Simulation summary

compound & system & method & shortest O–Mo interatomic distance [Å] & net atomic charge of the O solute from Bader analysis [e] & change in grain boundary normal expansion with respect to the clean boundary [Å] \\
\hline
O-decorated Σ9 (221)[1-10] symmetric tilt grain boundary in bcc Mo & interstitial, 1.12 solute atoms per nm² & r²SCAN & 2.05 & -1.23 & 0.05 \\